Calculated properties

We ran HSE06+D3(BJ) on Al₂S₃ in C2/m, monoclinic (cell parameters taken from Ga₂S₃) and found that its lowest Γ-point phonon frequency excluding acoustic modes (imaginary reported as negative) is 65.36 1/cm. We ran DFT (r2SCAN) on OSZn₂ in I-42d, tetragonal (-3.6% (100) biaxial strain, out-of-plane dimension fixed) (remark: doubtful: two programs disagree under PBEsol) and found that its energy relative to the unstrained structure is 30.66 meV/atom. We ran PBEsol+D3 on LuAl2Si2 in P-3m1 (+1.6% biaxial strain in the (0001) plane, other dimensions held) and found that its density of states within about 0.2 eV of the Fermi energy is 0.280 states/eV per atom, its energy relative to the unstrained structure is 5.364 meV/atom and its direction-averaged in-plane stress σip (positive for tension) is 3.070 GPa. We ran DFT (r2SCAN) on AuCa₂Pt in Amm2, orthorhombic and found that its bulk resistivity at room temperature is 8.2 micro-ohm cm.